Q: What does r²SCAN+rVV10 give for a Cl atom (in CH3AlCl; bonded to Al) of reacted AlMe2Cl (split into CH3AlCl (on O) and CH3 (on Si)) on SiO2 (amorphous, 4.1 surface F per nm²) (surface concentration Γ = 0.69 nm⁻²) (remark: one small patch, and a learned potential made the glass; the surface is metastable, as it has a lower form; other products may be lower)?
A: The chlorine–aluminum bond length is 2.13 angstrom and the height above the topmost non-hydrogen atom of the adsorbate-free surface is 0.5 angstrom.

Task: estimate the r²SCAN+rVV10 result for a Cl atom (bonded to Al, and to Al of the surface) of intact adsorbed AlMe2Cl on bare amorphous Al2O3 (coverage 0.90 per nm²) (remark: one small patch, and a learned potential made the glass; at best metastable, as a reacted form is lower).
Answer: chlorine–aluminum bond length 2.41 angstrom, Cl(adsorbate)-Al(surface) bond distance 2.25 angstrom and height above the topmost non-hydrogen atom of the adsorbate-free surface 2.0 angstrom

Task: estimate the r²SCAN+rVV10 result for a surface Cl atom (bonded to Al of the adsorbate; 2.6 Å above the adsorbate-free surface's top heavy atom) beside reacted AlMe3 (split into C2H6AlCl (with Cl from the slab, with no bond to the surface) and CH3 (on Si)) on Cl–Si(100)(2×1) with one Si–Cl bond per dimer atom (surface concentration Γ = 0.85 nm⁻²) (remark: other products may be lower).
Answer: chlorine–aluminum bond distance to the adsorbate 2.12 angstrom